Computed values

Q: What does optB88-vdW give for Ga2 Mg2 S5 (#164)?
A: The calculated smallest direct gap is 1.182 eV.

Q: What does vdW-DF3-opt1 give for tetrafluorogermane (#217) (at 1 gigapascals)?
A: The calculated smallest direct gap is 5.308 eV.

Q: What does GGA-PBEsol give for Au2 S3 Si1 (#9) (remark: doubtful: two programs disagree under PBEsol)?
A: The calculated smallest direct gap is 1.810 eV.

Q: What does HSEsol give for vacancy-ordered double perovskite Rb2SeBr6?
A: The calculated smallest direct gap is 2.877 eV.

Task: estimate the HSE result for At1 H2 Na3 (#139).
Answer: calculated smallest direct gap 4.499 eV

Q: What does GGA-PBEsol give for β-BaHfP2O8 (+0.75% biaxial strain parallel to (0001))?
A: The calculated smallest direct gap is 4.475 eV.

Q: What does HSE give for potassium azide (#166) (under +4.5% shear between [1-100] and [11-20])?
A: The calculated smallest direct gap is 5.695 eV.

Task: estimate the LDA result for As2 Ga3 In1 P2 (#156) (at 1 gigapascals).
Answer: calculated smallest direct gap 0.598 eV

Task: estimate the rev-vdW-DF2 result for Al1 Cu2 O4 Sc1 (#164).
Answer: calculated smallest direct gap 2.273 eV

Task: estimate the HSEsol result for Mg2 N2 Sr1 (#164).
Answer: calculated smallest direct gap 2.858 eV

Q: What does GGA-PBEsol give for Mg1 Se2 Zn1 (#160)?
A: The calculated smallest direct gap is 1.563 eV.

Q: What does M05-2X give for AlHI (Immm) (on the lattice of InHI)?
A: The calculated smallest direct gap is 4.365 eV.